{"compound": "Ti3CaSr2O9", "space_group": "Pm", "method": "HSE06 hybrid DFT", "calculated band-gap energy [eV]": 3.70}
{"compound": "BiSn6As", "space_group": "R3m", "method": "DFT-LDA", "density of states within about 0.2 eV of the Fermi energy [states/eV per atom]": 0.442}
{"compound": "SnIrMnTi", "space_group": "F-43m", "method": "HSE06 hybrid DFT", "calculated band-gap energy [eV]": 1.28}
{"compound": "Zr3S2Se2Te2", "space_group": "P3m1", "method": "rev-vdW-DF2", "density of states within about 0.2 eV of the Fermi energy [states/eV per atom]": 0.490}
{"compound": "MgHg2O3", "space_group": "Cmc21", "method": "r2SCAN meta-GGA", "G_Hill [GPa]": 10.88, "VRH-averaged elastic modulus E [GPa]": 31.55, "Poisson's ratio (Voigt–Reuss–Hill average)": 0.450, "longitudinal acoustic velocity (polycrystalline average) [km/s]": 3.752, "speed of sound (shear waves, polycrystal) [km/s]": 1.135, "Debye temperature derived from elastic moduli [K]": 154.4}
{"compound": "PtVS3Se", "space_group": "P3m1", "system": "↑↓↑↓ spin stacking of (0001) planes", "method": "rev-vdW-DF2", "V/N [A^3/atom]": 19.0}
{"compound": "Co3RuGeSi3", "space_group": "R3", "method": "r2SCAN meta-GGA", "net magnetic moment μ [μB/atom]": 0.15}
{"compound": "In2Ga3As4Sb", "space_group": "R3m", "method": "PET-OMat-S (machine-learned potential)", "single-crystal elastic constant C44 [GPa]": 24.79, "Poisson's ratio (Voigt–Reuss–Hill average)": 0.266, "empirical-model Hv [GPa]": 4.184, "longitudinal acoustic velocity (polycrystalline average) [km/s]": 4.087, "speed of sound (shear waves, polycrystal) [km/s]": 2.307, "Debye temperature derived from elastic moduli [K]": 253.3}